{"formula": "LaAuGa2", "sg": "Cmcm", "case": "no spin", "xc": "r2SCAN+rVV10", "density [g/cm³]": 9.56, "cohesive energy [eV/atom]": 4.27, "states at Fermi level [per eV per atom]": 0.24}
{"formula": "Cl2Cs2I4Th", "sg": "I4/mmm, tetragonal", "xc": "r2SCAN+rVV10", "magnetic moment [μB per atom]": 0.00}
{"formula": "Cl6CuFe", "sg": "R3, rhombohedral", "xc": "r2SCAN+rVV10", "density [g/cm³]": 3.10, "energy above competing phases [meV/atom]": 29, "cohesive energy [eV/atom]": 2.99}
{"formula": "B2Cr2Si", "sg": "P63/mmc, hexagonal", "xc": "r²SCAN", "shear modulus [GPa]": 156, "Young's modulus [GPa]": 369}
{"formula": "PdCl3", "sg": "C2/c", "case": "gap: HSE06, wavelength: 589, thickness: 500", "xc": "r2SCAN+rVV10 with independent particles and HSE06's gap", "spread of the onset of absorption between polarisations [eV]": 0.11, "absorption coefficient at 589 nm [per μm]": 69.83, "limiting solar efficiency of a film 500 nm thick [%]": 27.5, "electronic permittivity by independent particles": 12.53}
{"formula": "I8In2Pd", "sg": "C2/m, monoclinic", "xc": "HSE", "calculated least direct gap [eV]": 2.04}
{"formula": "RbCeGa8", "sg": "Cmmm", "xc": "the free ion's multiplets", "free f ion's effective moment at 300 K [μB]": 2.6}
{"formula": "Cl2InTl", "sg": "P21/m, monoclinic", "xc": "r2SCAN+rVV10", "volume [Å³ per atom]": 28.9}